Simulation summary

Within DFT (PBEsol), the (010) surface of FeB-type TiSi (Pnma) (9.1 Å film) is found to have a surface energy of 2.18 J/m².